compound	space group	system	method	result
RuCuAl2	Fm-3m	(110) surface, 4.2 Å film	DFT-r2SCAN	D(E) averaged from about 0.2 eV below to about 0.2 eV above E$_F$ 0.475 states/eV per atom
GeSmTi	I4/mmm	(100) surface plane, 4.0 Å slab	DFT-PBEsol	D(E) averaged from about 0.2 eV below to about 0.2 eV above E$_F$ 3.702 states/eV per atom; spin polarization ratio near the Fermi energy 83.75 %; largest on-site spin moment 5.728 μB